Calculated properties

Calculations on HfSi2N4 (I-42d) with PBEsol yield a ρ<sub>calc</sub> of 6.700 g cm⁻³, an average nearest-neighbor distance of 1.786 Å, an a of 7.073 Å, a cell length c of 5.760 Å and a mean Hf–neighbor distance (4 nearest neighbors) of 2.107 Å. With LDA, we obtain for Cr substituting for Zn in rock-salt ZnO (Fm-3m) (1 in 16) (remark: doubtful: the moment doesn't fit the electron count, so bands are partly filled on this k-mesh) a calculated largest spacing between adjacent energy levels near the Fermi level of 0.651 eV and a calculated electronic gap between occupied and empty levels of 0.000 eV. Experimentally, undoped ZnO (hexagonal) has a band gap of 3.2 eV (300 K, direct). Calculations on PdAl (P213) with PBE yield an a of 4.905 Å, a ρ<sub>calc</sub> of 7.510 g cm⁻³, an average nearest-neighbor distance of 2.576 Å and a shortest nearest-neighbor distance of 2.576 Å. When it is measured, a = 4.867 Å (FeSi type (B20), high-temperature phase). When PdAl (rhombohedral, R-3) is measured, the density is 7.75 g/cm³ (298 K, X-ray density, X-ray diffraction). With HSEsol, we obtain for a freestanding sheet of 1T-tin diselenide (2 layers) an E<sub>vac</sub> − E<sub>VBM</sub> of 6.51 eV. Calculations on GeBi<sub>2</sub>Te<sub>4</sub> (R-3m) with rev-vdW-DF2 yield an a of 4.361 Å, a cell length c of 41.34 Å, a ρ<sub>calc</sub> of 7.324 g cm⁻³, an average nearest-neighbor distance of 3.048 Å and a mean interlayer spacing ⟨d⟩ of 13.78 Å. In experiments on it, a = 4.318, c = 41.259 Å (trigonal, XRD) and the density is 7.512 g/cm³ (trigonal, calculated from X-ray cell). With PBEsol, we obtain for Sc substituting for Zr (next to 2 Al, 3 Pb and 6 Zr) in Zr4AlPb (P-6m2) (1 in 24) an a of 4.981 Å, a cell length c of 5.900 Å, a mean dopant-site bond length (CN = 11) of 3.094 Å and a volume change per atom of 0.013 %. Calculations on GeSi<sub>3</sub>C<sub>3</sub>Sn (P3m1) with r2SCAN yield a DOS within ~0.4 eV of E<sub>F</sub> of 0.096 states/eV per atom. Calculations on ordered Cd<sub>0.5</sub>Zn<sub>0.5</sub>Te (P3m1) with HSEsol yield a calculated direct gap E<sub>g</sub>,dir of 1.379 eV. With r2SCAN, we obtain for the (100) surface of HfPtGe2 (Pmn21) (5.8 Å film) (remark: doubtful) a DOS within ~0.2 eV of E<sub>F</sub> of 0.251 states/eV per atom. With rVV10, we obtain for a freestanding sheet of BiSbSe<sub>2</sub>Te (R3m) (2 layers) an energy of cleavage of 0.44 J m-2. With PBEsol+D3(BJ), we obtain for CdZnNa<sub>4</sub>S<sub>4</sub> (I222) (remark: doubtful: it includes the strain energy of another functional's geometry) an alloy formation enthalpy from the Ibam parent compounds Na<sub>2</sub>ZnS<sub>2</sub> and Na<sub>2</sub>CdS<sub>2</sub> of 8.028 meV/atom. With HSE06, we obtain for cristobalite-type boron phosphate a calculated largest spacing between adjacent energy levels near the Fermi level of 9.555 eV and a calculated electronic gap between occupied and empty levels of 9.555 eV. Calculations on a freestanding sheet of WNbTaS<sub>6</sub> (Cm) (1 layer) with optB88-vdW (remark: doubtful: the gap is so narrow that the bands may be crossed or inverted) yield a calculated direct gap E<sub>g</sub>,dir of 0.330 eV. With PBE, we obtain for BaSrSbVO<sub>6</sub> (F-43m) a highest spin moment of any atom of 1.787 Bohr magnetons. Calculations on a (010) slab of Sr2PbO4-type cadmium stannate (10.0 Å film) with PBEsol yield an average nearest-neighbor distance of 2.095 Å, an extent of the slab's atomic coordinates along the surface normal of 8.591 Å and a shortest nearest-neighbor distance of 2.034 Å. Calculations on the (100) surface of NbNi3 (Pmmn) (8.4 Å film) with LDA yield an electron work function of 4.65 eV.